DFT-HSE06 run on cubic CsPN₂ in Fd-3m finished: calculated smallest direct gap = 4.301 eV
BEEF-vdW run on rhombohedral Mg₂STe in R3m finished: calculated smallest direct gap = 1.610 eV
DFT-HSE06 run on tetragonal TaNaLi₂S₄ in P-42m, +3% equibiaxial strain in (001) finished: calculated smallest direct gap = 4.353 eV
DFT-PBEsol run on rhombohedral GaAsO₃ in R3m finished: calculated smallest direct gap = 3.366 eV